Simulation summary

With r2SCAN on a learned potential's geometries, we obtain for one additional F atom incorporated in an amorphous Ti$_{42}$Si$_8$N$_{50}$ matrix (mean over cells) (remark: a learned potential made the glass) a mean hop length along the easiest endless path of 1.4 Å. Calculations on one additional H atom incorporated in an amorphous Ir$_{45}$Ta$_{55}$ matrix (mean over cells) with r2SCAN on a learned potential's geometries (remark: a learned potential made the glass) yield a mean hop length along the easiest endless path of 1.3 Å. With r2SCAN on a learned potential's geometries, we obtain for an extra F atom in amorphous Ti35Al15N50 (mean over cells) (remark: a learned potential made the glass) a mean hop length along the easiest endless path of 1.5 Å. Calculations on an extra H atom in amorphous Ta50N32O18 (mean over cells) with r2SCAN on a learned potential's geometries (remark: a learned potential made the glass) yield a mean hop length along the easiest endless path of 1.6 Å. Calculations on one additional C atom incorporated in an amorphous Ta$_4$N$_5$ matrix (mean over cells) with r2SCAN on a learned potential's geometries (remark: a learned potential made the glass) yield a mean hop length along the easiest endless path of 1.0 Å. Calculations on one additional H atom incorporated in an amorphous MoN matrix (mean over cells) with r2SCAN on a learned potential's geometries (remark: an unconverged hop may be higher; a learned potential made the glass) yield a mean hop length along the easiest endless path of 1.7 Å. Calculations on one additional O atom incorporated in an amorphous Ti$_{37}$Al$_{27}$C$_{36}$ matrix (mean over cells) with r2SCAN on a learned potential's geometries (remark: a learned potential made the glass) yield a mean hop length along the easiest endless path of 1.2 Å. Calculations on one additional O atom incorporated in an amorphous WSi$_2$ matrix (mean over cells) with r2SCAN on a learned potential's geometries (remark: a learned potential made the glass) yield a mean hop length along the easiest endless path of 1.2 Å.